Simulation summary

We ran PBEsol on HSE06 geometries on the point defect Cr_Hf in monoclinic hafnium oxide (charge -2, spin 2, about C1 symmetry, nucleus: O with 3 Hf at 2.05 to 2.13 Å, 3.31 Å from the atom with the most spin) and found that its ¹⁷O hyperfine coupling (A_xx + A_yy + A_zz)/3 is -1.51 MHz, its anisotropic part b of the ¹⁷O hyperfine interaction (A∥ = a_iso + 2b) is -0.55 MHz and its spin-up minus spin-down electron count in the atom's Voronoi cell is 0.018 electrons. When the C_Si–O_i pair in quartz (silica) in P3_221, no. 154 (charge +1, spin 1/2, about C1 symmetry, nucleus: O with 1 O at 1.33 Å, part of the defect and with the most spin) is calculated with r2SCAN on HSE06 geometries, the ¹⁷O NQCC is 19.9 MHz and the spin-up minus spin-down electron count in the atom's Voronoi cell is 0.704 electrons.